DFT results

CsFeMoO5 (Pnma), (001) surface / r²SCAN / ionization potential: 5.9 eV
SrBeI₄ (I4₁/a, #88), (103) face / r²SCAN / ionization potential: 6.4 eV
Cs2NiAs2 (Pmma), (001) surface, no spin / r²SCAN / ionization potential: 1.4 eV
SnGeS₃ (Pnma, #62), (001) face / r2SCAN+rVV10 / ionization potential: 5.8 eV